Computed values

Calculations on TiLa2FeO6 [P2_1/c, no. 14] with PBEsol yield a net magnetic moment μ of 0.40 μB/atom. With LDA (VWN), we obtain for AlPt2V [Fm-3m, no. 225] (lattice parameters set to VNi2Al values) a net magnetic moment μ of 0.00 μB/atom. With r2SCAN+rVV10, we obtain for Ba2SrMn2O8 [R-3m] (+0.75% biaxial strain in the (0001) plane) a net magnetic moment μ of 0.31 μB/atom. Calculations on Ni5Cr [Cmmm, no. 65] with HSEsol (remark: doubtful: the cell isn't fully relaxed) yield a net magnetic moment μ of 1.23 μB/atom. With LDA, we obtain for Zn2Ag2Eu [I4/mmm, no. 139] a net magnetic moment μ of 1.41 μB/atom. With N12, we obtain for Fe2Mn4Si3Ge3 [Imm2, no. 44] a net magnetic moment μ of 0.85 μB/atom. Calculations on MoTeS4 [P2/m, no. 10] (+2% equibiaxial strain in (100)) with r2SCAN yield a net magnetic moment μ of 0.33 μB/atom. With HSE12s, we obtain for Ni4PtMn [Cmmm, no. 65] (+1.5% [100] uniaxial strain) a net magnetic moment μ of 1.44 μB/atom. Calculations on VGdO4 [P2/c, no. 13] (lattice parameters set to GdTaO4 values) with PBEsol+SOC yield a net magnetic moment μ of 1.16 μB/atom. Calculations on Ga2CoSe4 [I-42m, no. 121] with HSE06 yield a net magnetic moment μ of 0.00 μB/atom. Calculations on L10 MnIr [P4/mmm, no. 123] (strained +1.8% in shear between [110] and [001]) with PBEsol yield a net magnetic moment μ of 0.00 μB/atom. Calculations on PtMn2Mo [P4/mmm, no. 123] (lattice parameters set to CrMn2Pt values) with PBEsol+SOC yield a net magnetic moment μ of 0.41 μB/atom. With PBEsol, we obtain for Co3FeB2 [Fmm2, no. 42] a net magnetic moment μ of 0.82 μB/atom. Calculations on Co4CuAgAl4 [Pm] with PBEsol yield a net magnetic moment μ of 0.31 μB/atom. With TASK, we obtain for VGaLi2O4 [I-4, no. 82] a net magnetic moment μ of 0.25 μB/atom. Calculations on CuAgBr2Cl2 [C2] with LDA (remark: not the ground state) yield a net magnetic moment μ of 0.00 μB/atom. With v2-sregTM, we obtain for FeC2 [Pnnm, no. 58] (lattice parameters set to FeN2 values) a net magnetic moment μ of 0.26 μB/atom. With r2SCAN, we obtain for MoNiO3 [R-3, no. 148] a net magnetic moment μ of 0.20 μB/atom. Calculations on Ni5Co [P4/mmm, no. 123] (+1.6% uniaxial deformation along [110], cell otherwise fixed) with mBEEF yield a net magnetic moment μ of 0.93 μB/atom. Calculations on ScGd3O [Pm-3m, no. 221] (at a pressure of 6 GPa) with HISS (remark: not the ground state) yield a net magnetic moment μ of 4.95 μB/atom. With r2SCAN+rVV10, we obtain for HgMnSeTe [P3m1, no. 156] (remark: not the ground state) a net magnetic moment μ of 1.25 μB/atom. With TM, we obtain for Cu2Si2S3O3 [Pmm2] a net magnetic moment μ of 0.04 μB/atom. Calculations on Sr2Cr2OTe2F2 [I4/mmm] (at 12 GPa) with PBEsol+SOC yield a net magnetic moment μ of 0.80 μB/atom. Calculations on Cu3V2O8 [P-1] with r2SCAN yield a net magnetic moment μ of 0.23 μB/atom.